Computed values

formula & space group & method & result \\
\hline
Ba$_{2}$ZrNbO$_{6}$ (barium zirconium niobium oxide) & Fm$\bar{3}$m & DFT-PBEsol & density of states within about 0.2 eV of the Fermi level 0.206 states/eV per atom; shear modulus (Hill average) 92.54 GPa; Young's modulus (Hill average) 235.9 GPa; elastic constant C11 338.7 GPa; elastic constant C12 92.06 GPa; elastic constant C44 76.25 GPa \\
GeSiO4 & Cmmm & DFT-r2SCAN & lowest optical phonon at the zone centre (negative if imaginary) 196.1 cm⁻¹; mean lattice thermal conductivity at 300 K 55.07 W/(m K); mean lattice thermal conductivity at 300 K with a single isotope of each element 57.74 W/(m K) \\
In3GaP3Sb & Pm & PET-MAD-S 1.6 (machine-learned potential) & elastic Debye temperature 270.9 K \\
BaAl$_{2}$PbO$_{6}$ (barium aluminum lead oxide) & R$\bar{3}$ & DFT-PBEsol & hole mass (harmonic mean over directions) 1.599 m_e; shear modulus (Hill average) 48.95 GPa; Young's modulus (Hill average) 126.8 GPa; elastic constant C11 234.0 GPa; elastic constant C12 78.92 GPa \\